* 4H-SiC(0001) surface with 1 ML OH (one per outermost Si atom), ordered monolayer of the aminosilane C10H16F9NSi (O-H* + R-SiMe2(NMe2) → O-SiMe2R* + HNMe2, R = 1H,1H,2H,2H-perfluorohexyl), Γ = 2.04 molecules nm⁻², 1/cell: rev-vdW-DF2 (remark: this kind of calculation missed its lab check; on the hexagonally stacked one of this polytype's two terraces; such tilts were far too large) chain tilt angle from the surface normal 47 deg
* bare Ag(111), ordered monolayer of the phosphonic acid C12H27O3P (R-PO(OH)2 → RPO3* + H2, R = dodecyl), 4.63 molecules per nm², 1 per cell: rev-vdW-DF2 (remark: this kind of calculation missed its lab check; such tilts were far too large) chain tilt angle from the surface normal 38 deg